SnTiN₂ (R3̄m) by MACE-MPA-0 (machine-learned potential) → cell volume per atom 13 Å^3/atom
rock-salt strontium monotelluride (Fm3̄m) by PET-OMat-S (machine-learned potential) → cell volume per atom 38 Å^3/atom